Formula & Space group & System & Method & Result \\
\hline
cubic RuTi₃ & Fm3̄m & pressure: 2.5 GPa & DFT (PBEsol) & volume 14.8 Å3/atom \\
orthorhombic Al₅Pt₃ & Cmmm & - & DFT (PBEsol) & N(E) within ~0.2 eV of E_F 0.259 states/eV per atom; Hill shear modulus 54.37 GPa; Young's modulus E in the Hill approximation 147.2 GPa; Poisson's ratio from the Hill-averaged bulk and shear moduli 0.353; polycrystalline longitudinal sound velocity 4.823 km/s; aggregate shear-wave velocity V_S 2.297 km/s \\